Calculated properties

r2SCAN+U run on MgFe2PaO6 (space group R3, No. 146) finished: magnetisation = 0.10 T